Simulation summary

AgNi$_2$VS$_4$ in P$\bar{4}$2m was studied in HSE06, where its wavenumber of the lowest-lying optical phonon at the Brillouin zone centre (negative if imaginary) equals -163.5 cm-1.
Within GGA-PBEsol, Y$_3$GaN in Pm$\bar{3}$m (remark: without LO-TO splitting) is found to have a highest optical phonon frequency at Γ of 450 cm-1.